Task: estimate the GGA-PBE result for hcp elemental tantalum (remark: doubtful: it includes the strain energy of another functional's geometry).
Answer: total energy with respect to the P42/mnm structure 285.1 meV atom⁻¹